DFT results

IrPdTiZn (#119); DFT (r2SCAN); n(Ti 3d) per atom summed over filled states: 2.9; titanium 3d band centre (filled states only, Fermi level at zero): -2.68 eV; n(Ir 5d) per atom summed over filled states: 8.2; iridium 5d band centre (filled states only, Fermi level at zero): -3.02 eV; n(Pd 4d) per atom summed over filled states: 9.3; palladium 4d band centre (filled states only, Fermi level at zero): -3.96 eV
K<sub>2</sub>O<sub>12</sub>PtU<sub>3</sub> (#166); hybrid DFT (HSE06); computed E<sub>g</sub>^dir: 2.98 eV; computed band gap including spin-orbit coupling: 2.77 eV; computed min. direct gap (incl. SOC): 2.77 eV